Computed values

otherwise H-passivated Ge(110) surface, reaction H2O(g) → OH* + H* (dissociative adsorption) at two bonded surface atoms (bare Ge and bare Ge), slab model with a 1.36 nm² lateral cell | HSE06-D3(BJ)//r²SCAN+rVV10 (remark: r2SCAN+rVV10 missed its lab check on barriers) | activation barrier (from the adsorbed state) 1.20 eV | transition-state energy (relative to the separated reactants) 0.54 eV | reverse barrier 1.88 eV
gas-phase reaction [AlH2(OMe)]2 → 2 AlH2(OMe) | a collision-limit estimate on CCSD(T)//PBE0-D3(BJ) (remark: not checked against measurements) | log10 of an upper bound on the high-pressure rate constant in s⁻¹ (200 °C) -7.7 | log10 of an upper bound on the high-pressure rate constant in s⁻¹ (300 °C) -2.9 | log10 of an upper bound on the high-pressure rate constant in s⁻¹ (400 °C) 0.4
Ta(CH₃)Cl* dissociation into TaCl* + CH₃* on the nitrogen-terminated (10-11) surface of ε-TaN | rev-vdW-DF2 (remark: this method missed its lab check) | activation barrier from the adsorbed reactant 0.63 eV
single Ru adatom on Ru(0001) with 25% of the surface-layer atoms replaced by Ga | transition-state theory on PBEsol (remark: not checked against measurements; functionals disagree on its spin; the added element's arrangement is assumed) | rate per path of hopping in the easiest direction (25 °C) 0.087 s⁻¹ | rate per path of hopping in the easiest direction (100 °C) 46 s⁻¹ | rate per path of hopping in the easiest direction (250 °C) 59000 s⁻¹ | rate per path of hopping in the easiest direction (400 °C) 3.1e+06 s⁻¹
a Ga dangling bond (backed by three N) near the interface of Si3N4 on the polar faces of GaN, 0.6 Å into the GaN from interface 1, the Ga face, (0001), of GaN against Si3N4, total charge 0, reaction: Ga• + H2 → Ga-H + H | r2SCAN meta-GGA (remark: one path at one site in one model; a route with other bond changes is lower; the released atom ends up bonded, not free; an end point may not be fully relaxed; not checked against measurements) | energy of the transition state relative to the neutral dangling bond alone and H2 in the gas 1.38 eV
an O vacancy near the interface of SiO2 on relaxed Si0.25Ge0.75(001), 0.1 Å into the Si0.25Ge0.75 from interface 1, total charge 0, reaction: Si-Si + H2 → Si-H + H-Si | r²SCAN+rVV10 (remark: one path at one site in one model; the reactants have a lower arrangement; not checked against measurements) | forward barrier 1.50 eV | reaction energy (final less initial state) -0.16 eV
alpha-SnO, molybdenum at the tin position | HSE06 hybrid DFT (remark: an unsure finite-size correction; less sure for a partly filled d or f shell; a charge may not be stable; this method missed its lab check) | transition level above valence band (+1/0) 0.10 eV | transition level below conduction band (+1/0) 0.24 eV
Al/Sc-terminated Al₃Sc(111) with one Al atom 4.9 Å below the surface replaced by Ti | BEEF-vdW on rescaled rev-vdW-DF2 geometries (remark: the same calculation in rev-vdW-DF2 missed its lab check on pure metals) | substitution energy (Ti taken from solid Ti, Al returned to solid Al) 0.84 eV